A Ga atom (neighbours O at 1.79, 1.85, 1.86 and 1.94 Å; nearest metal Zn at 2.76 Å; 1.73 Å from the defect) at an O vacancy (charge +2; the missing O was bonded to 2 In and 1 Ga; nearest metals Ga at 1.7 Å, In at 2.5 Å, In at 2.7 Å, Zn at 3.1 Å and In at 3.4 Å) in low-density amorphous InGaZnO₄ (4.75 g/cm³) was studied in HSE06 ΔSCF on r2SCAN geometries (remark: not checked against measurements; a learned potential made the glass; without the cell's charged background, about 0.2 eV higher per unit of positive charge), where its core-level Ga 2p binding-energy shift (relative to its element's mean in the defect-free film) equals 0.61 eV.